Within r²SCAN, the (001) surface of orthorhombic BaF5Ga [P2_12_12_1] is found to have a VBM depth below vacuum of 7.89 eV.
monoclinic CuRhZr2 [P2_1/m] was studied in r²SCAN, where its B0 equals 143 GPa.
orthorhombic Bi2LiPd5 [Pmma] was studied in r²SCAN, where its density equals 11.55 g/cc, its energy relative to the most stable decomposition products equals 6 meV/atom, its cohesive energy Ec equals 3.66 eV/atom and its DOS at EF equals 0.50 per eV per atom.
cubic PaTc2Zr [Fm-3m] was studied in r²SCAN, where its magnetization M equals 0.00 Bohr magnetons per atom.
triclinic AgO48Si15Zn16 [P1] was studied in r²SCAN, where its V/N equals 11.1 Å^3/atom.
The (331) surface of cubic GeHfNi2 [Fm-3m] (treated as non-magnetic) was studied in r²SCAN, where its work function φ equals 4.41 eV.
triclinic Bi2La4O9 [P1] (element: Bi) was studied in r²SCAN, where its avg. screening shift (Bi 4f7/2) equals 1.39 eV.
L12 In3Y was studied in DFT-LDA, where its rigidity modulus equals 32 GPa and its modulus of elasticity in tension equals 83 GPa.